DFT results

Ba3GaO5 in I4/mcm, (101) surface; DFT (r2SCAN); VBM depth below vacuum: 4.83 eV
Y7Zr8NbN16 in P-1; DFT (r2SCAN); crystallographic density D_x: 6.70 g cm⁻³; decomposition energy (negative if stable): 22 meV per atom; crystal binding energy relative to isolated atoms: 6.83 eV per atom; DOS(E_F): 0.23 per eV per atom
La₃₅YMo₆O₇₂ in #1; DFT (r2SCAN); crystallographic density D_x: 6.11 g cm⁻³; decomposition energy (negative if stable): 10 meV per atom; crystal binding energy relative to isolated atoms: 6.77 eV per atom
L11 NiCu; DFT (r2SCAN); B_0: 194 GPa